compound; space group; case; method; remark; force constant k of the C–In stretch (4 nearest In atoms) [eV/Å²]
zinc blende indium(III) arsenide; #216; carbon atom occupying an arsenic lattice site (CAs), charge state -1; PBEsol; the host's gap nearly or wholly closes in this functional; 6.3